A (110)-oriented surface of TiFe2Si (space group Fm-3m, No. 225) (4.0 Å thick) was studied in r²SCAN (remark: doubtful), where its workfunction equals 4.02 eV. Within r2SCAN+D3(BJ), a (110)-oriented surface of Ba2Pt3 (space group Cmce, No. 64) (9.7 Å thick) is found to have a workfunction of 2.77 eV. The (010) surface of TaWMo2 (space group Immm) (4.5 Å film) was studied in r2SCAN+SOC, where its workfunction equals 4.60 eV. A (110) film of Ti3Sn (about 10 Å thick, with Pb for the outermost Sn) was studied in DFT-LDA (remark: doubtful), where its workfunction equals 4.50 eV.